First-principles data

Q: What does HSE give for the sulfur-sodium pair (S$_\text{O}$–Na$_\text{i}$) in alpha-quartz SiO$_{2}$?
A: The association energy for Fermi level in the middle of the gap (positive means attraction) is -3.03 eV and the association energy for neutral defects (positive means attraction) is 0.48 eV.

Q: What does r2SCAN with HSE06 band edges give for gallium-site tin in monoclinic Ga$_{2}$S$_{3}$ (Wyck. 4a, frac. coords. 0 0.07 0)?
A: The emission FWHM at 300 K for hole capture in charge state 0 is 0.48 eV.

Task: estimate the r2SCAN+rVV10 result for C10H8N2O6V2Zn (P-1).
Answer: interlayer binding energy without relaxation of the isolated layer 40.7 meV/Å², bulk interlayer spacing 9.71 Å and minimum interatomic separation between neighbouring layers 2.23 Å

Task: estimate the r2SCAN with HSE06 band edges result for the calcium vacancy in Sr$_{3}$CaO$_{4}$ (Cmmm, orthorhombic) (defect formation energy minimized over growth conditions).
Answer: formation energy at the VBM for charge state +2 3.10 eV, formation energy at the VBM for charge state -1 3.83 eV and formation energy at the VBM for charge state -2 5.28 eV